When an O atom (bonded to 2 In and 2 Zn; 2.64 Å from the defect) at an O vacancy holding one H (charge +1; as H on metal; the missing O was bonded to 3 In; nearest metals In at 2.0 Å, In at 2.3 Å, In at 2.4 Å, In at 3.1 Å and In at 3.2 Å) in a-In-Zn-O (cation ratio In:Zn = 2:1) is calculated with HSE06 on r²SCAN geometries (remark: such values missed their lab check; a learned potential made the glass; the structure isn't a minimum in HSE06), the electric quadrupole coupling constant C_Q of the O-17 nucleus is -2.61 MHz.
When the N_O-Li_i associate in alpha-quartz silica (P3221, no. 154) (μ_tot(q = -1) = 1 μB, μ_tot(q = -2) = 0 μB, q = -2 in a metastable atomic configuration) is calculated with DFT (r2SCAN) (remark: one charge is never the lowest (negative U); the pair isn't bound at some charges; one vibration describes it poorly; from an extrapolated curve; such values missed their lab check), the Huang–Rhys factor for lattice relaxation after the charge-state change -1 → -2, evaluated in charge state -2 is 44.
When an Al atom (in C3H7AlO; bonded to O, and to 3 O of the surface) of the adsorbed product of the step O-H* + O-AlMe(OiPr)* → (O)2Al(OiPr)* + CH4 (earlier: AlMe2(OiPr) monomer binds at O-H and loses Me as CH4) on amorphous InGaZnO4 with a surface OH density of 6.9 nm⁻² (adsorbate coverage of 0.86 per nm²) is calculated with HSE06 ΔSCF on r²SCAN+rVV10 geometries (remark: its lab check passed, but had no case like this; one small patch, and a learned potential made the glass; the surface is metastable, as it has a lower form; its calibration, in a metal, may not carry over; the product may have lower forms), the EB(Al 2p3/2) (adsorbate-free surface E_vac = 0, calibrated to one experimental line) is 78.98 eV.
When an O atom (bonded to 3 Ga; 1.62 Å from the defect) at an O vacancy holding two H (charge +2; as one H on metal and a hydroxyl; the missing O was bonded to 1 In and 2 Ga; nearest metals Ga at 1.8 Å, Ga at 1.9 Å, In at 2.5 Å, Ga at 3.2 Å and Ga at 3.6 Å) in a-In-Ga-O (cation ratio In:Ga = 1:5) is calculated with DFT (r2SCAN) (remark: not checked against measurements; a learned potential made the glass; without the cell's charged background, about 0.2 eV higher per unit of positive charge; with the core hole its sign may differ), the initial-state ΔBE(O 1s) vs. the O mean in the defect-free film is -0.09 eV and the initial-state O 1s core-level binding energy shift relative to the same atom in the defect-free structure is 0.57 eV.
When the cleavage of the Si–O bond in the Hf silicate model cluster SiF3-OHf(OH)3 by aqueous H3PO4 (3 additional explicit water molecules, 1 M etchant, associative mechanism) is calculated with B3LYP-D4/C-PCM (remark: this method missed its lab check; the metal has fewer neighbors than in many solids, so may react far more easily than its film; the metal may hold too few waters; forms with a further bridge, which can be much lower, were left out), the free energy rise between the two structures that determine the ωB97M-V barrier (25 °C) is 48.8 kJ mol⁻¹.
When the A step (close-packed, with a square microfacet) on the (111) surface of Ni (Fm-3m) (unreconstructed, one layer high, from the vicinal (223) surface with terraces 9.9 Å wide) is calculated with r²SCAN+rVV10 on rescaled PBEsol geometries (remark: such dipoles came out smaller than the few measured ones), the step-edge dipole p_step per unit cell along the step (positive if the work function drops) is 0.128 D.
We ran hybrid DFT (HSE06) on P_i migration in cubic scandium oxide (Ia-3, no. 206) (path: the lowest for long-range travel, charge -1) (remark: a rival form or path lies close; not checked against measurements) and found that its migration volume (positive if pressure raises the barrier) is 2.3 Å^3, its strain derivative of the migration barrier for biaxial strain in the (001) plane (tensile positive), minimum over orientations is -81 meV/%, its biaxial strain sensitivity of the activation energy for migration, (001) plane, tension positive, signed maximum over orientations is 71 meV/%, its minimum strain derivative of the migration barrier over orientations, uniaxial stress along [110] (tensile strain positive) is -135 meV/% and its highest change in migration barrier per unit tensile strain over all orientations, uniaxial stress along [110] is 74 meV/%.
We ran rev-vdW-DF2 on Ru(acac)2(CO)2 adsorbed on Ru(0001) precovered with 7.5 O per nm² (1.59 nm² cell, acac: acetylacetonate) and found that its minimum Ru-Ru bond length between adsorbate and surface is 2.90 Å, its shortest O-Ru distance (adsorbate O, surface Ru) is 2.09 Å, its shortest C-Ru distance (adsorbate C, surface Ru) is 1.94 Å, its shortest H-Ru distance (adsorbate H, surface Ru) is 1.95 Å, its longest C-C bond length in the adsorbate is 1.50 Å and its longest Ru-O bond length in the adsorbate is 2.14 Å.
We ran r²SCAN with a full core hole on an O atom (neighbours Ga at 1.84 Å (which has 4 O), Zn at 2.04 Å (3 O), Zn at 2.06 Å (4 O), Zn at 2.10 Å (5 O); 2.65 Å from the defect) at an O vacancy (charge 0; the missing O was bonded to 1 Ga and 2 Zn; nearest metals Ga at 1.5 Å, Zn at 1.6 Å, Zn at 2.5 Å, Ga at 3.2 Å and Ga at 3.5 Å) in amorphous Ga-Zn oxide (Ga:Zn = 5:1) (1 eV broadening, energy scale calibrated to ZnO's measured peak) (remark: such values missed their lab check; a learned potential made the glass) and found that its O K-edge XAS peak position (5th of 5 peaks) is 546.5 eV.
We ran r²SCAN molecular dynamics on the recoil ejection of Hf from the surface of bare monoclinic HfO2(-111) (kick 25° from the outward normal at a random open azimuth to the Hf atom, which has 6 Hf-O bonds to the surface and lies 0.91 Å below the highest atom, 1.31 nm² cell at 0 K, one trajectory after a recoil of 28.91 eV, the departing fragment being the kicked atoms with any ligands that hung on them, less any that have broken away) (remark: may be off, as the trajectory didn't conserve energy well) and found that its vertical rise of the escaping fragment at 304.28 fs is 6.52 Å and its vertical rise of the escaping fragment at 346.73 fs is 7.02 Å.
When gaseous HfH4 (name: hafnium tetrahydride) is calculated with r²SCAN-D4//ωB97X-D3(BJ), the adiabatic electron affinity is 0.58 eV.
When an ordered monolayer of the thiol C6H6S (R-SH → RS* + ½ H2, R = phenyl) on pristine Re(0001) (5.08 molecules per square nanometre, with 2 in the computational cell) is calculated with rev-vdW-DF2 (remark: this kind of calculation missed its lab check), the monolayer thickness (top atom of the uncoated surface to top atom of the molecules, excluding H) is 6.4 Å.